{"formula": "rubidium orthosilicate", "sg": "P-1, #2", "case": "-3% strain applied along the [100] axis", "xc": "r2SCAN", "longest Rb–X distance (X = first-shell neighbor) [angstrom]": 3.079, "mean transverse normal strain [%]": 0.892}